[rev-vdW-DF2] adsorbed SiH2 on CoSi(100) (mixed Co/Si termination, 12.8 Si/nm² preadsorbed), periodic surface cell of 1.17 square nanometres (remark: this method missed its lab check on clean surfaces): formation energy ΔEf with respect to gaseous SiH4 and H2 = -0.32 eV, ΔE_ads relative to the clean surface (positive = weaker adsorption) = 0.63 eV
[HSE06] interstitial H in amorphous In-Ga oxide (In:Ga = 1:2), mean over 5 sites with 2 Ga around the site, Fermi level at the conduction band minimum, against ½H2 (remark: a learned potential made the glass; not checked against measurements): E_f (q = -1, hydride only at q = -1) = 1.15 eV
[optB88-vdW//rev-vdW-DF2] AlH2 adsorbed on Al/Sc-terminated Al3Sc(111) (remark: the same calculation in rev-vdW-DF2 missed its lab check; some starts fell apart, so it may be short-lived): formation energy from bulk Al and gaseous H2 = -0.60 eV
[HSE06] F_O defect in amorphous InGaZnO4 with a low mass density of 5.53 g cm⁻³, host O site (original neighbors: Ga 1.86 Å, Zn 1.96 Å, In 2.11 Å), Fermi level: CBM, references: 1/2 F2, 1/2 O2 (remark: a learned potential made the glass; not checked against measurements; one site in one model): defect formation energy E^f[X^q] for q = +1 = -0.83 eV
[RPBE//rev-vdW-DF2] CHCHCCCHC adsorbed on Ir(211) (remark: the same calculation in rev-vdW-DF2 missed its lab check): formation energy ΔEf with respect to gaseous CH4 and H2 = 7.82 eV
[DD-PBE0] N_O in amorphous In-Ga-Zn-O (In:Ga:Zn = 3:2:1), O site with bond lengths of 1.98, 2.11 Å (O–Ga) and 2.12, 2.19 Å (O–In) before defect formation, εF at the CBM, μ = ½E(N2) and ½E(O2) (remark: a learned potential made the glass; not checked against measurements, and a related check on crystals missed; a single hole may be bound too weakly; one site in one model): defect formation energy E^f[X^q] for q = 0 = 4.85 eV
[HISS] chlorine substituting for oxygen in amorphous indium gallium oxide with In:Ga = 3:1, site-averaged, Fermi level at the conduction band minimum (n-type limit), ½Cl2 and ½O2 references (remark: a learned potential made the glass; not checked against measurements; the sites that gave a value needn't be typical; some sites trap no further electrons; some of its traps are shallow in r2SCAN, and may ionise in a larger cell): defect formation energy E^f[X^q] for q = -1 = 3.65 eV
[DD-PBE0] nitrogen substituting for oxygen in amorphous indium gallium oxide with In:Ga = 2:1, n-type limit (EF at the CBM), ½N2 and ½O2 reservoirs, O site with pre-defect bonds to In of 2.12, 2.15, 2.24 and 2.26 Å (remark: a learned potential made the glass; not checked against measurements, and a related check on crystals missed; a single hole may be bound too weakly; one site in one model): defect formation energy E^f[X^q] for q = 0 = 4.43 eV
[r2SCAN+rVV10//rev-vdW-DF2] cyclic adsorbate cyclo[C(CH2CH3)CH2CH2CH2CHCH] on a Ru(0001) slab (remark: the same calculation in rev-vdW-DF2 missed its lab check): formation energy ΔEf with respect to gaseous CH4 and H2 = 5.26 eV
[rev-vdW-DF2] AlCl4 adsorbate on Al-terminated γ-TiAl (110) (remark: this method missed its lab check): formation energy with Al(s), HCl(g) and H2(g) as reference states = -6.08 eV
[RPBE//rev-vdW-DF2] CH3N* on Al/Rh-terminated RhAl(110) (remark: the same calculation in rev-vdW-DF2 missed its lab check): formation energy taking CH4(g), NH3(g) and H2(g) as reference states = 1.44 eV
[RPBE//rev-vdW-DF2] CHCHCHCC adsorbed on Ni/Si-terminated NiSi(111) precovered with 13.0 Si per nm², 1.16 nm² cell (remark: the same calculation in rev-vdW-DF2 missed its lab check on clean surfaces): formation energy ΔEf with respect to gaseous CH4 and H2 = 8.02 eV, ΔE_ads relative to the clean surface (positive = weaker adsorption) = 0.45 eV